Simulation summary

Compound, Symmetry, Method, Remark, Result, experiment
chiolite (Na5Al3F14), -, SCAN, -, heat of formation -3.56 eV atom⁻¹, "formation enthalpy -7581.4 kJ/mol (chiolite, single crystal, 298.15 K, solid-electrolyte emf)"
Fe2BP3O12, P63/m, LAK, -, unit cell dimension a 8.044 Å; lattice parameter c 7.445 Å, "a = 8.031, c = 7.409 Å (hexagonal)"
AlB2-type zirconium diboride, "P6/mmm, #191", "BEEF-vdW, with its ensemble's spread", -, heat of formation -1.02 eV atom⁻¹, formation enthalpy -323 kJ/mol (298 K)
hcp zinc, -, MS2, "the same as without the splitting, since it has no polar mode", highest Γ-point phonon frequency including LO-TO splitting 145 1/cm, -
CsCl-type ZrIr, -, r²SCAN+D3, -, heat of formation -0.84 eV atom⁻¹, -
orthorhombic tantalum nickel sulfide (Ta2NiS5), "Cmcm, #63", B3LYP, it relaxed far from the starting structure, heat of formation -1.08 eV atom⁻¹, -
rocksalt vanadium monoxide, -, HSEsol, -, heat of formation -2.50 eV atom⁻¹, formation enthalpy -426.8 kJ/mol (298 K)
A15 V3Ir, Pm-3n, BLYP, -, unit cell dimension a 4.838 Å, a = 4.785 Å (Cr3Si type)